Computed values

r2SCAN+rVV10 predicts that the band of the Si-O stretch of O bonded to Hf and Si (mixed with the Hf-O stretch of O bonded to Hf and Si; one mode per cell) at the reacting site before the step O-HfCl3* + MeOH → O-HfCl2(OMe)* + HCl (earlier: HfCl4 binds at O-H and loses Cl as HCl) on hydroxylated α-cristobalite SiO2(101) (single silanols, 4.9 OH/nm²) (slab model with a cell area of 1.6 nm²) (remark: such values missed their lab check in r2SCAN+rVV10) has a harmonic vibrational frequency of 1029 cm^-1 and a vibrational wavenumber in the harmonic approximation with hydrogen exchanged for deuterium of 1031 cm^-1.